{"formula": "ZrPdIn2", "sg": "Cmcm, no. 63", "xc": "r²SCAN", "average volume per atom [Å³ per atom]": 20.3}